{"formula": "CH3CH2OH* → CH2CH2OH* + H* on Cp-precovered Rh(111) (1.9 Cp/nm²)", "case": "in-plane cell area 1.57 nm²", "xc": "harmonic transition-state theory on r²SCAN+rVV10//rev-vdW-DF2", "remark": "the same calculation in rev-vdW-DF2 missed its lab check on clean surfaces' barriers; any barrier to entering the layer is left out; the slab's lower magnetic state isn't used", "log10 of the reactive sticking coefficient at 300 °C, neglecting site blocking by the layer": -2.4}
{"formula": "reaction MoH2Cp2* → MoHCp2* + H* on Mo(110) precovered with 6.8 O per nm²", "case": "in-plane cell area 1.75 nm²", "xc": "harmonic transition-state theory on r²SCAN+rVV10//rev-vdW-DF2", "remark": "the same calculation in rev-vdW-DF2 missed its lab check on clean surfaces' barriers; may be too fast, as any rise to the separated fragments isn't counted", "log10 of the reactive sticking coefficient at 300 °C, neglecting site blocking by the layer": 0.0}
{"formula": "reaction Ru(chd)(CO)3* → Ru(chd)(CO)2* + CO* on Ru(10-15) precovered with 1.2 chd per nm²", "case": "1.69 nm² cell, chd: 1,3-cyclohexadiene", "xc": "harmonic transition-state theory on RPBE//rev-vdW-DF2", "remark": "may be too fast, as any rise to the separated fragments isn't counted", "log10 of the reactive sticking coefficient at 300 °C, neglecting site blocking by the layer": -3.5}
{"formula": "reaction IrCp(CO)2* → Ir(CO)2* + (Cp)* on Ir(211) precovered with 7.7 O per nm²", "case": "in-plane cell area 1.82 nm²", "xc": "harmonic transition-state theory on RPBE//rev-vdW-DF2", "remark": "the barrier may be too high, as the path starts above the reactants' lowest state; no saddle was found on the path; may be too fast, as any rise to the separated fragments isn't counted", "log10 of the reactive sticking coefficient at 300 °C, neglecting site blocking by the layer": -15.2}